Calculated properties

[DFT (r2SCAN)] near-interface Si dangling bond with two O and one Si back-bonds at SiO₂ on Si(001) (model 2), 0.9 Å into the amorphous SiO2 from interface 1, total charge +1, reaction: Si-H → bare Si + H in a nearby bond (remark: one path at one site in one model; only H's modes are counted; the same calculation in HSE06 missed its lab check): zero-point correction to the forward barrier (with hydrogen) = -0.101 eV, zero-point correction to the forward barrier (with deuterium) = -0.072 eV, zero-point correction to the reverse barrier (with hydrogen) = -0.095 eV, zero-point correction to the reverse barrier (with deuterium) = -0.067 eV, zero-point correction to the reaction energy (with hydrogen) = -0.006 eV, zero-point correction to the reaction energy (with deuterium) = -0.004 eV
[DFT (r2SCAN)] regular near-interface Si–Si bond in SiO₂/Si₀.₇₅Ge₀.₂₅(001) (Si₀.₇₅Ge₀.₂₅ pseudomorphic to Si), 1.6 Å into the Si0.75Ge0.25 from interface 1, total charge 0, reaction: among the atoms of Si-Si + H2O, a step that breaks Si-Si and O-H and forms Si-O, Si-H and Si-O (remark: one path at one site in one model; a more direct path may be much lower; only H's modes are counted, with one too many at the saddle; not checked against measurements): zero-point correction to the forward barrier (with hydrogen) = -0.093 eV, zero-point correction to the forward barrier (with deuterium) = -0.066 eV, zero-point correction to the reverse barrier (with hydrogen) = 0.017 eV, zero-point correction to the reverse barrier (with deuterium) = 0.012 eV, zero-point correction to the reaction energy (with hydrogen) = -0.109 eV, zero-point correction to the reaction energy (with deuterium) = -0.077 eV
[DFT (r2SCAN)] N dangling bond (backed by two Si) near the interface of Si₃N₄ on Si(001), 0.1 Å into the amorphous Si3N4 from interface 1, total charge 0, reaction: N• + H2 → N-H + H (remark: one path at one site in one model; the released atom ends up bonded, not free; a carrier stays in the bands, so the reacting atoms have another charge; only H's modes are counted; not checked against measurements): zero-point correction to the forward barrier (with hydrogen) = -0.065 eV, zero-point correction to the forward barrier (with deuterium) = -0.046 eV, zero-point correction to the reverse barrier (with hydrogen) = -0.193 eV, zero-point correction to the reverse barrier (with deuterium) = -0.137 eV, zero-point correction to the reaction energy (with hydrogen) = 0.128 eV, zero-point correction to the reaction energy (with deuterium) = 0.090 eV
[DFT (r2SCAN)] an N dangling bond (backed by two Si and one Ga) near the interface of Si3N4 on the polar faces of GaN, 1.4 Å into the amorphous Si3N4 from interface 1, the Ga face, (0001), of GaN against Si3N4, total charge +1, reaction: N-H + H on an anion → bare N + H2 (remark: one path at one site in one model; only H's modes are counted; not checked against measurements): zero-point correction to the forward barrier (with hydrogen) = -0.262 eV, zero-point correction to the forward barrier (with deuterium) = -0.185 eV, zero-point correction to the reverse barrier (with hydrogen) = -0.025 eV, zero-point correction to the reverse barrier (with deuterium) = -0.018 eV, zero-point correction to the reaction energy (with hydrogen) = -0.237 eV, zero-point correction to the reaction energy (with deuterium) = -0.168 eV
[DFT (r2SCAN)] regular aluminum-oxygen bond near the interface of amorphous Al₂O₃ on amorphous In₃GaZn₂O₈, 0.0 Å into the amorphous Al2O3 from interface 1, total charge 0, reaction: among the atoms of Al-O + HF, a step that breaks Zn-O, Zn-O, O-H, O-Al and Al-O and forms Ga-O, Zn-O, Zn-O, Zn-O, O-H and Al-O (remark: one path at one site in one model; a more direct path may be much lower; may include a change elsewhere in the stack; only H's modes are counted; not checked against measurements): zero-point correction to the forward barrier (with hydrogen) = -0.125 eV, zero-point correction to the forward barrier (with deuterium) = -0.089 eV, zero-point correction to the reverse barrier (with hydrogen) = -0.129 eV, zero-point correction to the reverse barrier (with deuterium) = -0.092 eV, zero-point correction to the reaction energy (with hydrogen) = 0.004 eV, zero-point correction to the reaction energy (with deuterium) = 0.003 eV
[DFT (r2SCAN)] a regular Al-O bond near the interface of amorphous Al2O3 on amorphous InGaZn4O7, 1.3 Å into the amorphous Al2O3 from interface 2, total charge 0, reaction: Al-O + H2 → Al-H + H-O (remark: one path at one site in one model; more than one step, with one saddle converged; only H's modes are counted, with one too many at the saddle; not checked against measurements): zero-point correction to the forward barrier (with hydrogen) = 0.135 eV, zero-point correction to the forward barrier (with deuterium) = 0.095 eV, zero-point correction to the reverse barrier (with hydrogen) = 0.014 eV, zero-point correction to the reverse barrier (with deuterium) = 0.010 eV, zero-point correction to the reaction energy (with hydrogen) = 0.121 eV, zero-point correction to the reaction energy (with deuterium) = 0.086 eV
[DFT (r2SCAN)] O-vacancy center near the dielectric/semiconductor interface of HfO₂/SiO₂/s-Si₀.₇₅Ge₀.₂₅(001) (strained to Si), 1.2 Å into the amorphous SiO2 from interface 1, the upper (001) face of Si0.75Ge0.25 against SiO2, total charge +1, reaction: among the atoms of Si-H-Si, a step that breaks Si-H and forms O-H (remark: one path at one site in one model; a more direct path may be much lower; the products have a lower arrangement; only H's modes are counted; not checked against measurements): zero-point correction to the forward barrier (with hydrogen) = -0.097 eV, zero-point correction to the forward barrier (with deuterium) = -0.069 eV, zero-point correction to the reverse barrier (with hydrogen) = -0.174 eV, zero-point correction to the reverse barrier (with deuterium) = -0.123 eV, zero-point correction to the reaction energy (with hydrogen) = 0.078 eV, zero-point correction to the reaction energy (with deuterium) = 0.055 eV
[DFT (r2SCAN)] an O vacancy near the interface of amorphous Al2O3 on amorphous InGa3Zn2O8, 5.2 Å into the amorphous Al2O3 from interface 1, total charge +1, reaction: H in the O vacancy → the vacancy + H on a nearby anion (remark: one path at one site in one model; only H's modes are counted, with one too many at the saddle; not checked against measurements): zero-point correction to the forward barrier (with hydrogen) = -0.059 eV, zero-point correction to the forward barrier (with deuterium) = -0.041 eV, zero-point correction to the reverse barrier (with hydrogen) = -0.111 eV, zero-point correction to the reverse barrier (with deuterium) = -0.079 eV, zero-point correction to the reaction energy (with hydrogen) = 0.053 eV, zero-point correction to the reaction energy (with deuterium) = 0.037 eV